{"formula": "B₄P₃As", "sg": "P3m1, no. 156", "xc": "DFT-PBEsol", "CBM effective mass [m_0]": 0.34}
{"formula": "Cd3Zn3S2Se4", "sg": "Pm", "xc": "DFT-r2SCAN", "CBM effective mass [m_0]": 0.13}
{"formula": "ZnSiCl6", "sg": "R-3", "xc": "DFT-r2SCAN", "CBM effective mass [m_0]": 0.56}
{"formula": "SnHg3S4", "sg": "P-43m", "xc": "TASK", "CBM effective mass [m_0]": 0.69}
{"formula": "MgCdHg₄S₆", "sg": "Cm, no. 8", "case": "-1.6% [100] uniaxial strain", "xc": "DFT-r2SCAN", "CBM effective mass [m_0]": 0.10}
{"formula": "Nb₂Ru₃Sn₂", "sg": "R3m, no. 160", "xc": "mTASK", "CBM effective mass [m_0]": 0.26}
{"formula": "Ge₄RuP₄", "sg": "P1, no. 1", "case": "-2.25% strain along the [100] axis, no transverse cell relaxation", "xc": "DFT-r2SCAN", "CBM effective mass [m_0]": 0.24}
{"formula": "half-Heusler TiPtGe", "sg": "F4̄3m, no. 216", "case": "+1.2% shear, axes [001] and [110]", "xc": "DFT-PBEsol", "remark": "doubtful", "CBM effective mass [m_0]": 0.54}
{"formula": "AlGaS2Se", "sg": "Cmc21", "case": "+1.6% biaxial strain in the (010) plane, other dimensions held", "xc": "rev-vdW-DF2", "CBM effective mass [m_0]": 0.43}
{"formula": "AgCa₂GaS₄", "sg": "Pmn2₁, no. 31", "xc": "DFT-r2SCAN", "CBM effective mass [m_0]": 0.29}
{"formula": "α-germanium selenide", "case": "+1.5% strain along the [010] axis, no transverse cell relaxation", "xc": "r2SCAN+rVV10", "CBM effective mass [m_0]": 0.26}
{"formula": "C₄H₄GaI₃N₂", "sg": "P1̄, no. 2", "case": "-1.6% biaxial strain parallel to (001)", "xc": "rVV10", "remark": "doubtful", "CBM effective mass [m_0]": 6.63}